{"compound": "non-crystalline InGaZnO4", "system": "O atom (neighbours Ga at 1.83 Å (which has 4 O), Ga at 1.87 Å (4 O), In at 2.17 Å (6 O)), quenched sample no. 7, free of defects, convolved with a 1 eV broadening function, energies calibrated on the observed peak of ZnO", "method": "r²SCAN with half a core hole", "remark": "not checked against measurements; a learned potential made the glass", "peak cross-section of the O K-edge absorption (the only peak) [Mb]": 1.12}